Calculated properties

With r²SCAN+rVV10, we obtain for I-Cu2MoS4 in I-42m an average QTAIM charge of Cu of 0.53 e, an average QTAIM charge of Mo of 1.47 e and an average QTAIM charge of S of -0.63 e.
Calculations on MgFeRh4Zn2 in P4/mmm with r2SCAN yield an average QTAIM charge of Mg of 1.60 e, an average QTAIM charge of Fe of 0.74 e, an average QTAIM charge of Rh of -0.76 e and an average QTAIM charge of Zn of 0.36 e.
Calculations on C4H8Br4O2Sn in No. 60 with r²SCAN+rVV10 yield an average QTAIM charge of Sn of 1.96 e, an average QTAIM charge of H of 0.08 e, an average QTAIM charge of C of 0.42 e, an average QTAIM charge of O of -1.15 e and an average QTAIM charge of Br of -0.50 e.
Calculations on Nb6V2W in No. 2 with r2SCAN yield an average QTAIM charge of Nb of 0.06 e, an average QTAIM charge of V of 0.19 e and an average QTAIM charge of W of -0.77 e.
With r²SCAN+rVV10, we obtain for Cs2PdI6 in Fm-3m an average QTAIM charge of Cs of 0.82 e, an average QTAIM charge of Pd of 0.31 e and an average QTAIM charge of I of -0.33 e.
With r2SCAN, we obtain for Y2Rh2Zn in No. 15 an average QTAIM charge of Y of 1.62 e, an average QTAIM charge of Rh of -1.50 e and an average QTAIM charge of Zn of -0.23 e.
With r2SCAN, we obtain for V5Cr4Co in P4/mmm an average QTAIM charge of V of 0.55 e, an average QTAIM charge of Cr of -0.44 e and an average QTAIM charge of Co of -1.00 e.
With r²SCAN+rVV10, we obtain for C16H12CuN4O4 in No. 15 an average QTAIM charge of Cu of 1.21 e, an average QTAIM charge of C of 0.45 e, an average QTAIM charge of O of -1.24 e, an average QTAIM charge of N of -1.35 e and an average QTAIM charge of H of 0.16 e.
Calculations on YPdCu in No. 63 with r2SCAN yield an average QTAIM charge of Y of 1.68 e, an average QTAIM charge of Pd of -1.34 e and an average QTAIM charge of Cu of -0.34 e.
Calculations on C38H38O4 in No. 2 with r²SCAN+rVV10 yield an average QTAIM charge of C of 0.02 e, an average QTAIM charge of H of 0.10 e and an average QTAIM charge of O of -1.18 e.
Calculations on Cs3MnO3 in No. 2 with r²SCAN+U yield an average QTAIM charge of Cs of 0.80 e, an average QTAIM charge of Mn of 1.61 e and an average QTAIM charge of O of -1.33 e.
Calculations on Sc2IrGa2 in No. 127 with r2SCAN yield an average QTAIM charge of Sc of 1.56 e, an average QTAIM charge of Ir of -1.53 e and an average QTAIM charge of Ga of -0.79 e.
With r2SCAN, we obtain for Ba13Sr2 in P-1 an average QTAIM charge of Ba of 0.08 e and an average QTAIM charge of Sr of -0.52 e.
Calculations on LiTl3Sb2Se6 in No. 12 with r²SCAN+rVV10 yield an average QTAIM charge of Li of 0.90 e, an average QTAIM charge of Tl of 0.57 e, an average QTAIM charge of Sb of 1.05 e and an average QTAIM charge of Se of -0.79 e.
With r2SCAN, we obtain for Ta3Nb2Ru in No. 74 an average QTAIM charge of Ta of 0.37 e, an average QTAIM charge of Nb of 0.14 e and an average QTAIM charge of Ru of -1.40 e.
Calculations on YP3O9 in No. 20 with r2SCAN yield an average QTAIM charge of Y of 2.42 e, an average QTAIM charge of P of 3.90 e and an average QTAIM charge of O of -1.57 e.
Calculations on La5Pd2As in I4/mcm with r2SCAN yield an average QTAIM charge of La of 1.07 e, an average QTAIM charge of Pd of -1.77 e and an average QTAIM charge of As of -1.84 e.
With r2SCAN, we obtain for LaMg9Pt2 in No. 141 an average QTAIM charge of La of 1.20 e and an average QTAIM charge of Pt of -4.93 e.
Calculations on Ca3Pt2In3 in No. 189 with r2SCAN yield an average QTAIM charge of Ca of 1.37 e, an average QTAIM charge of Pt of -1.60 e and an average QTAIM charge of In of -0.31 e.
With r2SCAN, we obtain for Ca3Zn in No. 62 an average QTAIM charge of Ca of 1.07 e and an average QTAIM charge of Zn of -3.22 e.
With r²SCAN+rVV10, we obtain for Rb2EuCl4 in No. 139 an average QTAIM charge of Rb of 0.89 e, an average QTAIM charge of Eu of 1.55 e and an average QTAIM charge of Cl of -0.83 e.
With r2SCAN, we obtain for Mn5Ge3 in No. 15 an average QTAIM charge of Mn of 0.49 e and an average QTAIM charge of Ge of -0.82 e.
With r²SCAN+rVV10, we obtain for RbAg2ICl6 in No. 1 an average QTAIM charge of Rb of 0.87 e, an average QTAIM charge of Ag of 0.60 e, an average QTAIM charge of I of 1.10 e and an average QTAIM charge of Cl of -0.53 e.
Calculations on MnPd4Au2 in No. 1 with r2SCAN yield an average QTAIM charge of Mn of 0.99 e, an average QTAIM charge of Pd of -0.13 e and an average QTAIM charge of Au of -0.24 e.
With r²SCAN+rVV10, we obtain for Rb3AsCl7 in No. 127 an average QTAIM charge of Rb of 0.88 e, an average QTAIM charge of As of 1.54 e and an average QTAIM charge of Cl of -0.60 e.
With r2SCAN, we obtain for CaIrTeO6 in No. 163 an average QTAIM charge of Ca of 1.68 e, an average QTAIM charge of Ir of 1.83 e, an average QTAIM charge of Te of 3.30 e and an average QTAIM charge of O of -1.13 e.
Calculations on HfTa2AlC2 in P63/mmc with r2SCAN yield an average QTAIM charge of Hf of 1.94 e, an average QTAIM charge of Ta of 1.10 e, an average QTAIM charge of Al of -0.13 e and an average QTAIM charge of C of -2.01 e.
Calculations on MgAgAuIn in F-43m with r2SCAN yield an average QTAIM charge of Mg of 1.62 e, an average QTAIM charge of Ag of -0.56 e, an average QTAIM charge of Au of -1.42 e and an average QTAIM charge of In of 0.36 e.
Calculations on Hg2Tl6Sb in No. 189 with r2SCAN yield an average QTAIM charge of Hg of -0.31 e, an average QTAIM charge of Tl of 0.18 e and an average QTAIM charge of Sb of -0.48 e.
Calculations on Li3PmHo2Te6 in No. 12 with r²SCAN+rVV10 yield an average QTAIM charge of Li of 0.91 e, an average QTAIM charge of Pm of 1.75 e, an average QTAIM charge of Ho of 1.78 e and an average QTAIM charge of Te of -1.34 e.
Calculations on Li2CaPaS4 in No. 119 with r2SCAN yield an average QTAIM charge of Li of 0.91 e, an average QTAIM charge of Ca of 1.50 e, an average QTAIM charge of Pa of 2.24 e and an average QTAIM charge of S of -1.39 e.
With r²SCAN+U+rVV10, we obtain for Cs2MnBr4Cl2 in I4/mmm an average QTAIM charge of Cs of 0.86 e, an average QTAIM charge of Mn of 1.52 e, an average QTAIM charge of Br of -0.51 e and an average QTAIM charge of Cl of -0.60 e.